* ScZn2BiO6 (No. 146), neutral scandium-on-zinc antisite defect (Sc_Zn) (site 1 of 2), 40-atom cell: r2SCAN50 (remark: doubtful) calculated widest gap near the Fermi level 3.805 eV
* Cr5BSi3 (No. 193), titanium atom occupying a chromium lattice site (Ti_Cr) (8-fold site), 1 in 20: r2SCAN density of states within about 0.4 eV of the Fermi level 0.627 states/eV per atom, spin polarisation near the Fermi level 11.82 %, largest spin moment on one atom 1.288 μB
* ordered Cd0.75Hg0.25S0.5Se0.5 (No. 160), (11-20) surface plane, 4.2 Å film: HSE12 ionization potential 6.47 eV
* LiBa2RuO6 (No. 225), (110) surface plane, 5.6 Å film: optB88-vdW magnetic moment 0.10 μB/atom
* ordered Cd0.2Zn0.8Se0.2Te0.8 (No. 8), neutral tellurium vacancy defect (v_Te) (site 2 of 4), 30-atom cell: PBEsol mean outward shift of the defect site's first shell of neighbours -0.418 Å, largest shift of a host atom 0.710 Å
* Sr2Zr2Sb2OF2 (No. 139): SevenNet-0 (machine-learned potential) lowest optical phonon at the zone centre (negative if imaginary) 58.06 cm⁻¹
* Ti3FeIr2 (No. 123), (101) surface plane, 14.0 Å film: PET-OMat-S (machine-learned potential) surface energy 2.34 J/m2
* zircon-type HoVO4, (100) surface plane, 7.1 Å film: TASK magnetic moment 0.67 μB/atom
* YGa4ScN6 (C2/m): PBEsol calculated band gap 1.34 eV
* ordered Hf0.5Ti0.5O2 (No. 30), neutral hafnium-on-titanium antisite defect (Hf_Ti), 24-atom cell, from the pure elements: HSE06 (remark: doubtful) formation energy -1.07 eV
* TiNbCAs (No. 187), phosphorus atom occupying an arsenic lattice site (P_As) (next to 6 Ti), 1 in 8: MACE-MPA-0 (machine-learned potential) substitution energy -0.44 eV
* BaSr2Zn4 (Immm), (100) surface, 11.0 Å film: N12 density of states within about 0.2 eV of the Fermi level 0.961 states/eV per atom
* Be2HgZn3S6 (C2), (100) surface, 5.6 Å film: PBEsol surface energy 0.60 J/m2
* Nb2O5 (No. 2), aluminum atom occupying a niobium lattice site (Al_Nb), 1 in 8: r2SCANh (remark: doubtful) calculated widest gap near the Fermi level 1.221 eV [expt.: undoped Nb2O5 (amorphous): band gap = 3.4 eV]
* TaFeGe (No. 189): optB88-vdW (remark: doubtful: the result may owe much to the strain of another method's geometry) density of states within about 0.4 eV of the Fermi level 0.795 states/eV per atom
* RhZnSb (F-43m), (110) surface, 17.1 Å film: HSE06 density of states within about 0.2 eV of the Fermi level 0.427 states/eV per atom
* In3SbTe2 (No. 164), selenium atom occupying a tellurium lattice site (Se_Te), 1 in 8: PBEsol substitution energy -0.19 eV
* HfNb3CN2 (No. 44), (100) surface plane, 11.0 Å film: r2SCAN+rVV10 calculated band gap 0.00 eV
* monoclinic CoGeO3, (001) surface plane, 9.9 Å film: PBEsol+DMFT largest lasting moment of a d shell in the paramagnet 2.903 μB, largest instantaneous moment of a d shell 2.923 μB
* Y5Sc3 (No. 99), neutral scandium-on-yttrium antisite defect (Sc_Y) (site 2 of 4), 32-atom cell: HSE12s density of states within about 0.4 eV of the Fermi level 1.557 states/eV per atom
* ordered Rb0.5Li0.5Br (No. 129), (001) surface plane, 9.6 Å film: PET-OMat-S (machine-learned potential) surface energy 0.08 J/m2
* Fe3Ga2 (No. 166), (10-11) surface plane, 16.7 Å film: PBEsol surface energy 1.93 J/m2
* CaSeO4 (No. 64), fluorine atom occupying an oxygen lattice site (F_O) (site 1 of 3), 1 in 16: r2SCAN substitution energy -0.58 eV
* ordered In0.75Ga0.25Te0.5Se0.5 (No. 156), neutral gallium-on-tellurium antisite defect (Ga_Te) (site 2 of 4), 48-atom cell, from the pure elements: LDA (remark: doubtful: it includes the strain energy of another functional's geometry) formation energy 2.52 eV
* Cs2AgAuCl6 (No. 139): PBEsol bulk modulus 19 GPa
* Zn2BiSbO6 (No. 148): HSE06 calculated widest gap near the Fermi level 3.504 eV, calculated gap between filled and empty levels 3.504 eV
* AuAg2In (No. 119), mercury atom occupying an indium lattice site (Hg_In), 1 in 8: PBEsol density of states within about 0.4 eV of the Fermi level 0.303 states/eV per atom
* PbO2 (Pnma), S substituting for O (4-fold site), 6.25% S: HSE06 (remark: doubtful: the average over energy may be far from the value at the Fermi level itself, and can even change the other way) density of states within about 0.4 eV of the Fermi level 0.096 states/eV per atom
* Fe2Co3 (No. 166), (10-11) surface plane, 4.2 Å film: LDA (remark: not the ground state) work function 4.48 eV
* Zn3Ga2Ge3N8 (No. 35), cadmium atom occupying a gallium lattice site (Cd_Ga) (site 1 of 2), 1 in 4: PBEsol density of states within about 0.4 eV of the Fermi level 0.107 states/eV per atom
* BaIrRhB2 (No. 119), (100) surface plane, 3.9 Å film: HSE12s calculated band gap 0.00 eV
* ordered ScTe0.5Se0.5 (No. 187), (11-20) surface plane, 5.8 Å film: WC calculated band gap 0.00 eV